First-principles data

We ran r2SCAN meta-GGA on Ge$_5$As$_4$ in #12 and found that its average volume per atom is 41.7 Å³ per atom.

When BaSc$_{12}$Al$_6$N$_9$ in #162 is calculated with r2SCAN meta-GGA, the magnetization M is 0.00 Bohr magnetons per atom.